Simulation summary

Q: What does hybrid DFT (HSE06) give for tetragonal CuAsO4 (I41md, no. 109)?
A: The calculated energy band gap is 1.82 eV.

Q: What does hybrid DFT (HSE06) give for triclinic C15H19BBr2Fe (P-1, no. 2)?
A: The calculated energy band gap is 3.55 eV.

Q: What does DFT (r2SCAN) give for orthorhombic Rh2FeSi (Cmcm, no. 63)?
A: The calculated energy band gap is 0.00 eV.

Task: estimate the hybrid DFT (HSE06) result for VO(SO4)·5H2O (Pmn21).
Answer: calculated energy band gap 4.88 eV

Task: estimate the DFT (r2SCAN) result for ScHfRhZn (P4mm).
Answer: calculated energy band gap 0.00 eV

Q: What does DFT (r2SCAN) give for tetragonal SrMgRhZn2 (P4/mmm, no. 123)?
A: The calculated energy band gap is 0.00 eV.

Task: estimate the hybrid DFT (HSE06) result for monoclinic AuBrF2 (C2/m, no. 12).
Answer: calculated energy band gap 2.66 eV

Task: estimate the DFT (r2SCAN) result for tetragonal FrRb2Au3 (P4/mmm, no. 123).
Answer: calculated energy band gap 0.76 eV

Q: What does hybrid DFT (HSE06) give for tetragonal K2NiO2 (I4/mmm, no. 139)?
A: The calculated energy band gap is 3.98 eV.

Q: What does hybrid DFT (HSE06) give for tetragonal Au3InSb2 (I4/mmm, no. 139)?
A: The calculated energy band gap is 0.00 eV.

Task: estimate the hybrid DFT (HSE06) result for rhombohedral CaMgSe2 (R3m, no. 160).
Answer: calculated energy band gap 3.06 eV

Q: What does r2SCAN+U give for Mn2O(PO4) (C2/c)?
A: The calculated energy band gap is 0.78 eV.

Q: What does DFT (r2SCAN) give for tetragonal Ra2AmTaO6 (I4/m, no. 87)?
A: The calculated energy band gap is 0.48 eV.

Task: estimate the hybrid DFT (HSE06) result for hexagonal KSc2InS4 (P-6m2, no. 187).
Answer: calculated energy band gap 1.84 eV

Task: estimate the hybrid DFT (HSE06) result for tetragonal LiTb2CuO2Se2 (P-4m2, no. 115) (remark: 4f levels left out).
Answer: calculated energy band gap 2.94 eV

Q: What does hybrid DFT (HSE06) give for orthorhombic Ba4La4Cu4O9(BO3)3 (Pmm2, no. 25)?
A: The calculated energy band gap is 0.00 eV.

Task: estimate the DFT (r2SCAN) result for monoclinic Ni4In3Ga2 (C2/m, no. 12).
Answer: calculated energy band gap 0.00 eV

Q: What does hybrid DFT (HSE06) give for rhombohedral BiCmTe3 (R3m, no. 160)?
A: The calculated energy band gap is 1.34 eV.

Q: What does hybrid DFT (HSE06) give for orthorhombic TiBrCl (Pmn21, no. 31)?
A: The calculated energy band gap is 2.63 eV.

Q: What does r2SCAN+rVV10 give for triclinic C28H26Mn2N4O10 (P-1, no. 2)?
A: The calculated energy band gap is 1.14 eV.

Task: estimate the r2SCAN+rVV10 result for triclinic C12H8P8 (P-1, no. 2).
Answer: calculated energy band gap 2.19 eV

Task: estimate the hybrid DFT (HSE06) result for LiTeO2Br (P21/m).
Answer: calculated energy band gap 3.52 eV

Q: What does hybrid DFT (HSE06) give for hexagonal K6HgSe4 (P63mc, no. 186)?
A: The calculated energy band gap is 2.25 eV.

Task: estimate the DFT (r2SCAN) result for VPd12Au3 (P4/mmm).
Answer: calculated energy band gap 0.00 eV

Q: What does hybrid DFT (HSE06) give for trigonal CsLiTiBr6 (P312, no. 149)?
A: The calculated energy band gap is 2.85 eV.

Task: estimate the hybrid DFT (HSE06) result for triclinic Y4Al4O11 (P1, no. 1).
Answer: calculated energy band gap 2.77 eV

Task: estimate the hybrid DFT (HSE06) result for triclinic C14H14N2S3 (P-1, no. 2).
Answer: calculated energy band gap 2.86 eV

Q: What does hybrid DFT (HSE06) give for tetragonal BaCuS2 (P4/nmm, no. 129)?
A: The calculated energy band gap is 0.00 eV.

Task: estimate the hybrid DFT (HSE06) result for cubic Tl3PaF8 (Pm-3m, no. 221).
Answer: calculated energy band gap 4.42 eV

Task: estimate the DFT (r2SCAN) result for cubic ZrPtCu4 (F-43m, no. 216).
Answer: calculated energy band gap 0.00 eV

Q: What does r2SCAN+rVV10 give for tetragonal BaAl2Se4 (P4/nbm, no. 125)?
A: The calculated energy band gap is 3.48 eV.

Q: What does hybrid DFT (HSE06) give for ZnSiP (C2/m)?
A: The calculated energy band gap is 0.37 eV.